Computed values

Al2Cu2PdPtTi2 in P-4m2, #115 by SCAN -> electronic density of states near the Fermi level (within about 0.2 eV) 0.414 states/eV per atom
RuNiSrGe2 in I-4m2, #119, -3% biaxial strain in the (001) plane by HSE06 hybrid DFT -> electronic density of states near the Fermi level (within about 0.2 eV) 0.221 states/eV per atom, E_strain 20.25 meV atom⁻¹, mean in-plane stress σ∥ (positive = tensile) -5.775 GPa
InAuPd in Imma, #74, on the lattice of NiAuIn by rVV10 -> electronic density of states near the Fermi level (within about 0.2 eV) 0.349 states/eV per atom
CaLa2GeN in P4/mmm, on the lattice of CaLa2SnN by revTPSS -> electronic density of states near the Fermi level (within about 0.2 eV) 0.474 states/eV per atom
Cd2NH in R-3m, #166 by DFT (PBEsol) -> electronic density of states near the Fermi level (within about 0.2 eV) 0.246 states/eV per atom, mean magnitude of the group velocity on the Fermi surface 3.236 10⁵ m/s
PtNbSi2 in P4/nmm, #129 by r2SCAN meta-GGA -> electronic density of states near the Fermi level (within about 0.2 eV) 0.483 states/eV per atom
CuRhTi in C2/c, #15, +4.5% biaxial strain in the (010) plane by HSE06 hybrid DFT -> electronic density of states near the Fermi level (within about 0.2 eV) 0.362 states/eV per atom, E_strain 53.97 meV atom⁻¹, mean in-plane stress σ∥ (positive = tensile) 12.75 GPa
Mo3Ti in Fm-3m, #225 by r2SCAN+D3(BJ)-ATM -> electronic density of states near the Fermi level (within about 0.2 eV) 0.772 states/eV per atom, mean magnitude of the group velocity on the Fermi surface 5.757 10⁵ m/s, intraband plasma frequency ωp (isotropic average) 7.483 eV, orientation-averaged ρλ product 6.456 10⁻¹⁶ Ω m², E − E(Immm) 30.50 meV atom⁻¹
L12 Co3Ta in Pm-3m, #221, +2.4% biaxial strain in the (111) plane by mBEEF -> electronic density of states near the Fermi level (within about 0.2 eV) 0.656 states/eV per atom, mean magnitude of the group velocity on the Fermi surface 2.978 10⁵ m/s, E_strain 21.39 meV atom⁻¹, mean in-plane stress σ∥ (positive = tensile) 12.43 GPa
ZnPt2ScBa in I-4m2, #119 by HISS -> electronic density of states near the Fermi level (within about 0.2 eV) 0.463 states/eV per atom
CuNiScLa in Amm2, #38, on the lattice of LaYNiCu by HSE06 hybrid DFT -> electronic density of states near the Fermi level (within about 0.2 eV) 0.713 states/eV per atom
zirconium nickel stannide (ZrNiSn) in P63mc, #186 by HSE06 hybrid DFT -> electronic density of states near the Fermi level (within about 0.2 eV) 0.174 states/eV per atom
AlMoSi in Fdd2, #43 by DFT (PBEsol) -> electronic density of states near the Fermi level (within about 0.2 eV) 0.605 states/eV per atom, isotropic shear modulus μ (Hill approximation) 111.5 GPa, polycrystalline Young's modulus (Hill) 279.6 GPa, intraband plasma frequency ωp (isotropic average) 3.333 eV, orientation-averaged ρλ product 15.09 10⁻¹⁶ Ω m², νH 0.254
SnAu4Pd in C2/m, #12, +1.5% biaxial strain in the (010) plane by DFT (PBEsol) -> electronic density of states near the Fermi level (within about 0.2 eV) 0.354 states/eV per atom, E_strain 2.170 meV atom⁻¹, mean in-plane stress σ∥ (positive = tensile) 1.205 GPa
InCu2Rh in I-4m2, #119, on the lattice of RhZn2In by HISS -> electronic density of states near the Fermi level (within about 0.2 eV) 0.296 states/eV per atom, mean magnitude of the group velocity on the Fermi surface 9.049 10⁵ m/s
SrPt3In2 in P6/mmm, on the lattice of SrPt3Al2 by PBEsol+SOC (remark: doubtful) -> electronic density of states near the Fermi level (within about 0.2 eV) 0.289 states/eV per atom